Computed values

GGA-PBEsol gives Ti5VC6 (titanium vanadium carbide) (space group C2/m) (on the lattice of Hf5VC6) a D(E) averaged from about 0.4 eV below to about 0.4 eV above EF of 0.324 states/eV per atom.
BLYP predicts that rhodium pernitride (RhN2) (space group Pnnm) has a D(E) averaged from about 0.4 eV below to about 0.4 eV above EF of 0.477 states/eV per atom.
r²SCAN gives intermetallic FePdPt2Ni4 (space group P-4m2) (at 3 GPa) a D(E) averaged from about 0.4 eV below to about 0.4 eV above EF of 0.823 states/eV per atom, a DOS spin polarization near EF of -65.19 % and a largest atomic spin magnetic moment of 3.204 μ_B.
BEEF-vdW predicts that intermetallic Nb4Ru2NiAl9 (space group P4mm) has a D(E) averaged from about 0.4 eV below to about 0.4 eV above EF of 0.705 states/eV per atom.
GGA-PBEsol gives TaMoNi12Ga2 (space group I4/mmm) a D(E) averaged from about 0.4 eV below to about 0.4 eV above EF of 0.581 states/eV per atom.
r²SCAN gives NiPd7B4 (nickel palladium boride) (space group Cm) (-2.4% uniaxial strain along [001], other dimensions held) a D(E) averaged from about 0.4 eV below to about 0.4 eV above EF of 0.267 states/eV per atom, a strain energy of 7.361 meV per atom and a uniaxial tensile stress (negative in compression) of -8.168 GPa.
r²SCAN predicts that Ba3Sr3Ir3Al2Ga (space group Cm) (+0.8% uniaxial strain along [010]) has a D(E) averaged from about 0.4 eV below to about 0.4 eV above EF of 0.771 states/eV per atom, a strain energy of 0.326 meV per atom and a uniaxial tensile stress (negative in compression) of 0.353 GPa.
N12 predicts that Ge2Si3C2 (space group R3m) (at 4.5 GPa) has a D(E) averaged from about 0.4 eV below to about 0.4 eV above EF of 0.147 states/eV per atom.